First-principles data

gas-phase dissociative electron attachment e⁻ + HfCl3(OSiMe3) → HfCl3⁻ + OSiMe3 by r²SCAN-D4//ωB97X-D3(BJ) (remark: not checked against measurements) => thermochemical onset at 0 K 4.91 eV
gas-phase dissociation AlMe2(OH2)⁻ (in loosely held pieces) → AlMe(OH2) + CH3⁻ by ωB97M-V//ωB97X-D3(BJ) (remark: not checked against measurements) => 0 K dissociation energy 2.80 eV
α-cristobalite SiO2(101) with 4.9 F per nm², ligand transfer F* + Zn(CH3)2 → CH3* + ZnF(CH3), which hands CH3 to a top Si atom (originally bonded to 3 O and 1 F), 1.63 nm² cell by transition-state theory on ωB97M-V//r²SCAN+rVV10 (remark: r2SCAN+rVV10 missed its lab check on barriers) => log10 of the pseudo-first-order rate constant in s⁻¹ per free site, from the gas at 1 Torr and 150 °C -10.7, log10 of the pseudo-first-order rate constant in s⁻¹ per free site, from the gas at 1 Torr and 250 °C -8.5, log10 of the pseudo-first-order rate constant in s⁻¹ per free site, from the gas at 1 Torr and 350 °C -6.9, common logarithm of the elementary-step rate constant in s⁻¹ at 150 °C, referenced to the adsorbed state -3.5, common logarithm of the elementary-step rate constant in s⁻¹ at 250 °C, referenced to the adsorbed state -0.7, common logarithm of the elementary-step rate constant in s⁻¹ at 350 °C, referenced to the adsorbed state 1.3
amorphous Ga-Zn oxide (Ga:Zn = 1:5), Zn atom (bonded to 4 O; 3.44 Å from the defect) at an O vacancy (charge 0; the missing O was bonded to 4 Zn; nearest metals Zn at 1.5 Å, Zn at 1.7 Å, Zn at 2.0 Å, Zn at 2.1 Å and Zn at 2.8 Å) by DFT-r2SCAN (remark: not checked against measurements; a learned potential made the glass; with the core hole its sign may differ) => Zn 1s binding energy shift in the initial-state approximation, relative to the Zn mean in the pristine film -0.43 eV, initial-state ΔBE(Zn 1s) vs. the same atom without the defect 0.05 eV
copper dialuminide (CuAl$_{2}$) in I4/mcm, #140, one Ar atom captured by the Al monovacancy, Ar next to 11 Al and 4 Cu by DFT-r2SCAN => d$_{min}$(Ar-Al) 2.80 Å, d$_{min}$(Ar-Cu) 2.86 Å, off-centre distance of argon from the closest ideal aluminum site (vacated) 0.45 Å
isolated neutral Rh–In atom pair, lowest electronic state found, positive if the In end is positive by scalar-relativistic r²SCAN => dipole moment at R = 1.4 Å -0.26 D, dipole moment at R = 1.5 Å -0.31 D, dipole moment at R = 1.6 Å -0.16 D, dipole moment at R = 1.8 Å -0.11 D, dipole moment at R = 2 Å -0.35 D, dipole moment at R = 2.2 Å 0.02 D
o-hafnium(IV) oxide in Pca2$_{1}$, #29, migration of the Ti$_{\mathrm{Hf}}$–V$_{\mathrm{Hf}}$ pair, path: the lowest for long-range travel along one line, charge -4 by DFT-PBEsol (remark: a rival form or path lies close; not checked against measurements) => migration volume ΔV$_{m}$ = ∂E$_{m}$/∂P -4.1 Å^3, rate of change of the diffusion barrier with equibiaxial tensile strain in the (001) plane 100 meV/%, strain derivative of the migration barrier for uniaxial stress along [100] (tensile strain positive) 3 meV/%
germanium (Ge), Au at a substitutional site, charge -1, no free-carrier scattering by r²SCAN + T-matrix and Boltzmann transport (remark: this method missed its lab check on dopants that give free carriers; rough, as its electronic state depends on the k-points; sensitive to a small gap between the defect's levels) => defect concentration n$_{d}$ that lowers κ$_{L}$ by 10% at 300 K 1.8e+18 cm⁻³, defect concentration n$_{d}$ that lowers κ$_{L}$ by 50% at 300 K 4e+19 cm⁻³
an extra Zr atom in amorphous Ti37Al27C36, relaxed from the largest voids, mean over sites by RPBE on r²SCAN geometries (remark: the same calculation in r2SCAN missed its lab check; a learned potential made the glass; the glass settled further at some sites; single hops understate the barrier to diffusion) => lowest barrier for a single hop 1.37 eV, solution energy at the easiest hop's saddle against bulk Zr 0.63 eV
iridium in place of an tantalum atom in amorphous Ta$_{36}$Si$_{14}$N$_{50}$, mean over sites by RPBE on r²SCAN geometries (remark: not checked against measurements; a learned potential made the glass; some hops differ from the host atom's; only 1 site gave a value; sites were chosen for an easy hop of the host's atom) => binding energy with an adjacent tantalum vacancy, positive when binding is favorable 0.00 eV
IGZO (ZnInGaO$_{4}$) in R3m, #160, Zn vacancy, ordered model, charge -2, no free-carrier scattering, averaged over directions by PBEsol (partly with r²SCAN force constants) + T-matrix and Boltzmann transport (remark: the same calculation in r2SCAN missed its lab check on dopants that give free carriers; the defect's scattering is probably a little low; the real, disordered material conducts heat much less well; a lower structure may have been missed; this charge state may not be the stable one) => lattice thermal conductivity (LTC) with 1 × 10^17 defects/cm^3 at T = 300 K 23.2 W/mK, 300 K lattice thermal conductivity at a defect density of 1E18 cm-3 23.1 W/mK, κ$_{L}$ at 300 K with 1 × 10¹⁹ defects/cm³ 22.2 W/mK, lattice thermal conductivity κ$_{L}$ (300 K, 1e20 defects/cm³) 17.4 W/mK, k$_{L}$ (300 K, defect conc. 1e21 cm⁻³) 8.95 W/mK
gas-phase electron-impact dissociative ionization FeI$_{2}$(CO)$_{4}$ + e⁻ → I⁺ + FeI(CO)$_{4}$ + 2e⁻ by r²SCAN-D4//ωB97X-D3(BJ) (remark: not checked against measurements; includes a large, rough spin-orbit shift) => thermochemical onset at 0 K 11.86 eV